Simulation summary

Within scalar-relativistic CCSD(T), an isolated pair of neutral Ti and Hg atoms (lowest electronic state found, spin-unrestricted) (remark: unlike r2SCAN's) is found to have a number of spin-up minus spin-down electrons with the atoms 2.6 Å apart of 2. Within scalar-relativistic ωB97M-V, a two-atom system of uncharged Ca and Y in free space (lowest electronic state found, spin-unrestricted) (remark: unlike r2SCAN's) is found to have a number of spin-up minus spin-down electrons with the atoms 0.7 Å apart of 1, a number of spin-up minus spin-down electrons with the atoms 0.8 Å apart of 1, a number of spin-up minus spin-down electrons with the atoms 2 Å apart of 1, a number of spin-up minus spin-down electrons with the atoms 2.6 Å apart of 3 and a number of spin-up minus spin-down electrons with the atoms 2.8 Å apart of 3. Within scalar-relativistic r2SCAN, a two-atom system of uncharged He and Ga in free space (lowest electronic state found, spin-unrestricted) is found to have a number of spin-up minus spin-down electrons with the atoms 0.3 Å apart of 3, a number of spin-up minus spin-down electrons with the atoms 0.35 Å apart of 3, a number of spin-up minus spin-down electrons with the atoms 0.4 Å apart of 3, a number of spin-up minus spin-down electrons with the atoms 0.45 Å apart of 3, a number of spin-up minus spin-down electrons with the atoms 0.5 Å apart of 3 and a number of spin-up minus spin-down electrons with the atoms 0.6 Å apart of 1. Within scalar-relativistic r2SCAN, an isolated pair of neutral Ag and Cs atoms (lowest electronic state found, spin-unrestricted) is found to have a number of spin-up minus spin-down electrons with the atoms 1.5 Å apart of 0.00, a number of spin-up minus spin-down electrons with the atoms 1.6 Å apart of 0.00, a number of spin-up minus spin-down electrons with the atoms 1.8 Å apart of 0.00, a number of spin-up minus spin-down electrons with the atoms 2 Å apart of 0.00, a number of spin-up minus spin-down electrons with the atoms 2.2 Å apart of 0.00 and a number of spin-up minus spin-down electrons with the atoms 2.4 Å apart of 0.00. a two-atom system of uncharged Cr and Re in free space (lowest electronic state found, spin-unrestricted) was studied in scalar-relativistic r2SCAN, where its number of spin-up minus spin-down electrons with the atoms 0.7 Å apart equals 1, its number of spin-up minus spin-down electrons with the atoms 0.8 Å apart equals 1, its number of spin-up minus spin-down electrons with the atoms 0.9 Å apart equals 1, its number of spin-up minus spin-down electrons with the atoms 1 Å apart equals 1, its number of spin-up minus spin-down electrons with the atoms 1.1 Å apart equals 1 and its number of spin-up minus spin-down electrons with the atoms 1.2 Å apart equals 1. a two-atom system of uncharged K and Br in free space (lowest electronic state found, spin-unrestricted) was studied in scalar-relativistic r2SCAN (remark: spin-contaminated, so the true ground state's may differ), where its number of spin-up minus spin-down electrons with the atoms 1.5 Å apart equals 0.00. Within scalar-relativistic CCSD(T), a two-atom system of uncharged Mg and Cd in free space (lowest electronic state found, spin-unrestricted) (remark: unlike r2SCAN's) is found to have a number of spin-up minus spin-down electrons with the atoms 0.45 Å apart of 0.00, a number of spin-up minus spin-down electrons with the atoms 1.5 Å apart of 0.00 and a number of spin-up minus spin-down electrons with the atoms 1.6 Å apart of 0.00. a two-atom system of uncharged Co and In in free space (lowest electronic state found, spin-unrestricted) was studied in scalar-relativistic r2SCAN, where its number of spin-up minus spin-down electrons with the atoms 1.6 Å apart equals 2, its number of spin-up minus spin-down electrons with the atoms 2 Å apart equals 2 and its number of spin-up minus spin-down electrons with the atoms 2.2 Å apart equals 2. a two-atom system of uncharged Cr and Ru in free space (lowest electronic state found, spin-unrestricted) was studied in scalar-relativistic LDA (remark: unlike r2SCAN's), where its number of spin-up minus spin-down electrons with the atoms 0.6 Å apart equals 2. an isolated pair of neutral Cd and Xe atoms (lowest electronic state found, spin-unrestricted) was studied in scalar-relativistic r2SCAN, where its number of spin-up minus spin-down electrons with the atoms 0.9 Å apart equals 0.00, its number of spin-up minus spin-down electrons with the atoms 1 Å apart equals 0.00, its number of spin-up minus spin-down electrons with the atoms 1.1 Å apart equals 0.00, its number of spin-up minus spin-down electrons with the atoms 1.2 Å apart equals 0.00, its number of spin-up minus spin-down electrons with the atoms 1.3 Å apart equals 0.00 and its number of spin-up minus spin-down electrons with the atoms 1.4 Å apart equals 0.00. an isolated pair of neutral N and Ca atoms (lowest electronic state found, spin-unrestricted) was studied in scalar-relativistic Hartree-Fock (remark: unlike r2SCAN's), where its number of spin-up minus spin-down electrons with the atoms 0.15 Å apart equals 1, its number of spin-up minus spin-down electrons with the atoms 0.2 Å apart equals 1 and its number of spin-up minus spin-down electrons with the atoms 0.25 Å apart equals 1. a two-atom system of uncharged Ca and W in free space (lowest electronic state found, spin-unrestricted) was studied in scalar-relativistic PBE0 (remark: unlike r2SCAN's), where its number of spin-up minus spin-down electrons with the atoms 1.4 Å apart equals 2, its number of spin-up minus spin-down electrons with the atoms 1.5 Å apart equals 2, its number of spin-up minus spin-down electrons with the atoms 1.6 Å apart equals 2 and its number of spin-up minus spin-down electrons with the atoms 1.8 Å apart equals 2. a two-atom system of uncharged Be and Cr in free space (lowest electronic state found, spin-unrestricted) was studied in scalar-relativistic LDA (remark: unlike r2SCAN's), where its number of spin-up minus spin-down electrons with the atoms 0.45 Å apart equals 2, its number of spin-up minus spin-down electrons with the atoms 0.5 Å apart equals 2, its number of spin-up minus spin-down electrons with the atoms 0.6 Å apart equals 2, its number of spin-up minus spin-down electrons with the atoms 0.7 Å apart equals 2, its number of spin-up minus spin-down electrons with the atoms 0.8 Å apart equals 2 and its number of spin-up minus spin-down electrons with the atoms 0.9 Å apart equals 2. a two-atom system of uncharged Fe and Tl in free space (lowest electronic state found, spin-unrestricted) was studied in scalar-relativistic r2SCAN, where its number of spin-up minus spin-down electrons with the atoms 0.35 Å apart equals 1, its number of spin-up minus spin-down electrons with the atoms 0.4 Å apart equals 1, its number of spin-up minus spin-down electrons with the atoms 0.45 Å apart equals 1, its number of spin-up minus spin-down electrons with the atoms 0.5 Å apart equals 1, its number of spin-up minus spin-down electrons with the atoms 0.6 Å apart equals 1 and its number of spin-up minus spin-down electrons with the atoms 0.7 Å apart equals 1. a two-atom system of uncharged Ti and Sb in free space (lowest electronic state found, spin-unrestricted) was studied in scalar-relativistic ωB97M-V (remark: unlike r2SCAN's), where its number of spin-up minus spin-down electrons with the atoms 1.5 Å apart equals 1 and its number of spin-up minus spin-down electrons with the atoms 1.8 Å apart equals 1. a two-atom system of uncharged Mo and Rh in free space (lowest electronic state found, spin-unrestricted) was studied in scalar-relativistic ωB97M-V (remark: unlike r2SCAN's), where its number of spin-up minus spin-down electrons with the atoms 0.45 Å apart equals 3, its number of spin-up minus spin-down electrons with the atoms 0.6 Å apart equals 3 and its number of spin-up minus spin-down electrons with the atoms 1.8 Å apart equals 1. Within scalar-relativistic r2SCAN, a two-atom system of uncharged C and Sr in free space (lowest electronic state found, spin-unrestricted) is found to have a number of spin-up minus spin-down electrons with the atoms 0.45 Å apart of 0.00, a number of spin-up minus spin-down electrons with the atoms 0.5 Å apart of 0.00, a number of spin-up minus spin-down electrons with the atoms 0.6 Å apart of 0.00, a number of spin-up minus spin-down electrons with the atoms 0.7 Å apart of 0.00, a number of spin-up minus spin-down electrons with the atoms 0.8 Å apart of 0.00 and a number of spin-up minus spin-down electrons with the atoms 0.9 Å apart of 0.00. an isolated pair of neutral Se and Ru atoms (lowest electronic state found, spin-unrestricted) was studied in scalar-relativistic MP2 (remark: unlike r2SCAN's), where its number of spin-up minus spin-down electrons with the atoms 1.2 Å apart equals 0.00 and its number of spin-up minus spin-down electrons with the atoms 1.8 Å apart equals 0.00. a two-atom system of uncharged C and Re in free space (lowest electronic state found, spin-unrestricted) was studied in scalar-relativistic r2SCAN, where its number of spin-up minus spin-down electrons with the atoms 0.2 Å apart equals 1, its number of spin-up minus spin-down electrons with the atoms 0.25 Å apart equals 1, its number of spin-up minus spin-down electrons with the atoms 0.3 Å apart equals 1, its number of spin-up minus spin-down electrons with the atoms 0.35 Å apart equals 1, its number of spin-up minus spin-down electrons with the atoms 0.4 Å apart equals 1 and its number of spin-up minus spin-down electrons with the atoms 0.45 Å apart equals 1. an isolated pair of neutral Sr and Pd atoms (lowest electronic state found, spin-unrestricted) was studied in scalar-relativistic CCSD(T) (remark: less sure, as one determinant describes the pair poorly; unlike r2SCAN's), where its number of spin-up minus spin-down electrons with the atoms 0.7 Å apart equals 0.00. an isolated pair of neutral S and Tc atoms (lowest electronic state found, spin-unrestricted) was studied in scalar-relativistic CCSD(T) (remark: unlike r2SCAN's), where its number of spin-up minus spin-down electrons with the atoms 0.4 Å apart equals 1, its number of spin-up minus spin-down electrons with the atoms 0.45 Å apart equals 1 and its number of spin-up minus spin-down electrons with the atoms 1.6 Å apart equals 1. an isolated pair of neutral Ge and Mo atoms (lowest electronic state found, spin-unrestricted) was studied in scalar-relativistic r2SCAN, where its number of spin-up minus spin-down electrons with the atoms 1.3 Å apart equals 4, its number of spin-up minus spin-down electrons with the atoms 1.4 Å apart equals 4, its number of spin-up minus spin-down electrons with the atoms 1.5 Å apart equals 4, its number of spin-up minus spin-down electrons with the atoms 1.6 Å apart equals 4 and its number of spin-up minus spin-down electrons with the atoms 1.8 Å apart equals 4. Within scalar-relativistic r2SCAN, an isolated pair of neutral Ne and Pd atoms (lowest electronic state found, spin-unrestricted) is found to have a number of spin-up minus spin-down electrons with the atoms 0.2 Å apart of 0.00, a number of spin-up minus spin-down electrons with the atoms 0.25 Å apart of 0.00, a number of spin-up minus spin-down electrons with the atoms 0.3 Å apart of 0.00, a number of spin-up minus spin-down electrons with the atoms 0.35 Å apart of 0.00, a number of spin-up minus spin-down electrons with the atoms 0.4 Å apart of 0.00 and a number of spin-up minus spin-down electrons with the atoms 0.45 Å apart of 0.00. a two-atom system of uncharged F and Os in free space (lowest electronic state found, spin-unrestricted) was studied in scalar-relativistic r2SCAN, where its number of spin-up minus spin-down electrons with the atoms 0.5 Å apart equals 3, its number of spin-up minus spin-down electrons with the atoms 0.6 Å apart equals 3, its number of spin-up minus spin-down electrons with the atoms 0.7 Å apart equals 1, its number of spin-up minus spin-down electrons with the atoms 0.8 Å apart equals 1, its number of spin-up minus spin-down electrons with the atoms 0.9 Å apart equals 1 and its number of spin-up minus spin-down electrons with the atoms 1 Å apart equals 1.